Computed values

H hopping along Ge(for Si³⁺)-Si³⁺-S(for O) at a Si(110)/SiO2 interface, model H (entry 10: Si-Si 2.32 Å, Si-O-Si 122°) at +3.0% strain was studied in PET-MAD (a learned potential), where its ΔE of the hop equals -0.513 eV and its migration barrier Em equals 0.851 eV.

Within PET-MAD (a learned potential), a Σ13(510) grain boundary in Cu (second structure) with S at interstitial site 2 is found to have a segregation energy normalised per defect of -0.923 eV, a grain boundary energy (GBE) of 0.584 J m-2 and a grain-boundary free volume of 0.643 Å.

Be hopping along Si⁰-Si³⁺-O at a Si(111)/SiO2 interface, model E (entry 1: Si-Si 2.33 Å, Si-O-Si 114°) at -1.5% strain was studied in r2SCAN (CP2K, relaxed), where its defect formation energy relative to the atom in c-Si equals 0.332 eV and its migration barrier Em equals 0.34 eV.

Within OrbMol (a learned potential, on PBE0 structures), SiH2 insertion into H3C-SiH3 is found to have a barrier to insertion of 36.41 kJ/mol and a singlet-to-triplet excitation energy of the inserting species of 95.86 kJ/mol.

Within PET-MAD (a learned potential), B hopping along Si⁰-Ge(for Si³⁺)-O at a Si(110)/SiO2 interface, model E (entry 2: Si-Si 2.30 Å, Si-O-Si 121°) with charge +1 is found to have a form. energy (ref. atom in c-Si and same-charge host) of 1.94 eV and a ΔE of the hop of 0.402 eV.

a Σ11 (332) coincidence site lattice (CSL) boundary in Cu was studied in PET-MAD (a learned potential), where its grain-boundary free volume equals 0.231 Å.

the oxygen diffusion step along O–Si(IV)–O at the interface between (001) silicon and SiO2 (model B, around site no. 16, with Si–O–Si angles of 143° and 152°) under a strain of +2.0% with total charge +1 was studied in PET-MAD (a learned potential), where its form. energy (ref. atom in c-Si and same-charge host) equals 4.32 eV and its migration barrier Em equals 0.574 eV.

the C-decorated Σ11(332) boundary in Cu (interstitial position 1) was studied in PET-MAD (a learned potential), where its segregation energy normalised per defect equals -0.42 eV and its grain-boundary free volume equals 0.313 Å.

S for Si in the film (site 1, with 3 Ge and 1 Si as neighbours) at a contact of amorphous Ti0.50(Si,Ge)0.50 on Si0.5Ge0.5, wide sample 6 was studied in HSE06 + spin-orbit coupling, where its impurity segregation energy from the bulk equals -2.21 eV and its electron injection barrier shift equals -0.186 eV.

Within r2SCAN (CP2K, on a learned potential's structure, mesh ang: 28, transmission mesh ang: 130), the Σ5(310) Mo GB co-doped with C (interstitial position 1 and open substitutional position) and O (interstitial position 2) is found to have a GB resistance-area product (RA) of 2.353 fΩ m².

Within DFT (r2SCAN), wide sample 3 of the a-Ti0.50(Si,Ge)0.50/Si0.5Ge0.5 interface with the Ge atom at film site 17 replaced by As (coordination shell of 5 Ti, 1 Ge and 3 Si) is found to have a volume expansion caused by the dopant of -0.0513 Å3, a post-dopant-removal residual energy of 5e-05 eV and a residual volume change after dopant removal (absolute value) of 0.12 Å3.

Within HSE06 (CP2K, on a learned potential's structure), the As hop along Si2+–O–Si4+ (Si(001)/SiO2 interface, model A, crossing 21, θ(Si–O–Si) = 148°) is found to have a ΔE of the hop of 0.437 eV and a migration barrier Em of 0.887 eV.